Compound; Symmetry; Case; Method; Calculated band gap [eV]
Au1 Ba1; Pm-3m, cubic; -; HSE06; 0.0
Mo2 Se2 Ta1 Te4; P3m1, trigonal; -; HSE06; 0.0
Al3 As3 In1 P1; Pmm2, orthorhombic; under uniaxial strain of -0.8% in the [001] direction; DD-RSH-CAM; 2.0
Au2 I4 Rb1 Tl1; I222, orthorhombic; -; LDA; 2.7